Computed values

| Crystal | Case | Method | Remark | Orders of magnitude in uptake-rate ratio, TiN(100) over SiO$_{2}$, at 150 °C | Orders of magnitude in uptake-rate ratio, TiN(100) over SiO$_{2}$, at 250 °C | Orders of magnitude in uptake-rate ratio, TiN(100) over SiO$_{2}$, at 350 °C |
|---|---|---|---|---|---|---|
| bare TiN(100) versus amorphous SiO$_{2}$ with 4.1 OH per nm² | initial uptake of Mo(C6H6)2 after the inhibitor bis(dimethylamino)dimethylsilane (100 Pa; a full layer wherever it stays), precursor at 10 Pa | transition-state theory on r2SCAN+rVV10 (no better than guessing on published processes) | this method missed its lab check on sticking probabilities; first steps on ideal surfaces, not a film's selectivity; one patch of a glass that a learned potential made; the slab has a lower form; this approach missed its lab check on selectivity; uptake on SiO2 is rough; uptake on TiN(100) is rough | 5.9 | 4.2 | 10.6 |